Computed values

HSE06 (relaxed in HSE06) + transition-state theory with r²SCAN prefactors gives an O vacancy in amorphous In-Zn oxide (In:Zn = 1:3) (remark: a learned potential made the glass; not checked against measurements) a standard deviation over samples of Ea for defect diffusion, charge state +2, T from 100 to 400 °C of 0.20 eV.